compound; space group; system; theory; remark; result; lab value
TiAgAl2; P4/mmm, tetragonal; -; PET-OMat-S (machine-learned potential); -; formation energy -0.30 eV/atom; -
Ga3Sc2AlPN5; P3, trigonal; -; GW (G0W0@PBE); -; calculated band gap 3.46 eV; -
NaCsGeH6; F-43m, cubic; -; PET-MAD-S 1.6 (machine-learned potential); without LO-TO splitting; highest zone-center phonon 1721 cm-1; -
SbGaN2; P3m1, trigonal; -; SCAN; -; calculated smallest direct gap 0.707 eV; -
MoCo2Al; Fm-3m, cubic; uniaxial strain ∥ [001]: -1.5%; LDA; -; magnetic moment 0.42 μB/atom; -
GeSnS2Se2; -; sheet; PBEsol; -; ionization potential 6.03 eV; -
zirconium nitride fluoride (ZrNF); F-43m, cubic; -; PBEsol; -; "lowest optical phonon at the zone centre (negative if imaginary) 255.6 cm⁻¹; mean electronic relative permittivity 6.824; long-wavelength refractive index (mean over directions) 2.612; birefringence (extraordinary less ordinary index) 0.000"; -
ScAlN2; P4/mmm; -; GW (G0W0@LDA); -; calculated smallest direct gap 1.728 eV; -
ordered Ge0.25Si0.75; P-4m2, tetragonal; -; PBEsol; -; lowest optical phonon at the zone centre (negative if imaginary) 114.2 cm⁻¹; -
Zn2SnGeO6; R3, rhombohedral; -; HSE06@PBE; -; calculated band gap 2.85 eV; -
fluorite magnesium fluoride; -; uniaxial strain ∥ [110]: -1%; PBE0@PBE; -; calculated band gap 9.16 eV; unstrained MgF2 (P42/mnm): band gap 12.2 eV
ferric chloride (FeCl3); -; isolated sheet; revTPSS; -; ionization potential 7.40 eV; -